First-principles data

r2SCAN+rVV10+SOC gives BaSi6N8O in Imm2 (-3.6% biaxial strain in the (001) plane) a calculated band gap of 4.71 eV. r2SCAN+D4 gives Cs2SiS3 in C2/m (-2.25% uniaxial strain along [010]) (remark: without LO-TO splitting) a highest zone-center phonon of 585 cm-1. PBEsol+DMFT gives NiCo2GeSi2 in P4mm a largest lasting moment of a d shell in the paramagnet of 0.254 μB, a largest instantaneous moment of a d shell of 1.339 μB and a mass enhancement of the quasiparticles of 1.397. SCAN0 gives monoclinic ordered MnCd₀.₅Hg₀.₅S₁.₅Se₀.₅ in Pm (remark: not the ground state) a largest spin moment on one atom of 4.553 μB. LDA predicts that hexagonal Be₂V intermetallic in P6₃/mmc (on the lattice of Be2Mo) has a density of states within about 0.4 eV of the Fermi level of 0.870 states/eV per atom. WC gives tetragonal titanium silicide Ti₃Si₄ in I4/mmm a density of states within about 0.2 eV of the Fermi level of 0.927 states/eV per atom. MACE-MPA-0 (machine-learned potential) gives orthorhombic TiIr intermetallic in Pmma a formation energy of -0.83 eV/atom. HSE predicts that Hf4InSnN2 in P-6m2 has a volume of 16.7 Å³/atom. PET-OMat-S (machine-learned potential) gives tetragonal Rb₂MoCl₄Br₂ in I4/mmm (remark: without LO-TO splitting) a highest zone-center phonon of 302 cm-1. SevenNet-l3i5 (machine-learned potential) predicts that tetragonal calcium ruthenium nitride Ca₂RuN₂ in I4/mmm has a formation energy of -0.58 eV/atom. SG4 predicts that tetragonal ordered SrS₀.₅Te₀.₅ in P4/mmm (remark: without LO-TO splitting) has a highest zone-center phonon of 171 cm-1. GGA-PBEsol predicts that tetragonal Lu₂SbTe in P4/mmm (remark: without LO-TO splitting) has a highest zone-center phonon of 160 cm-1.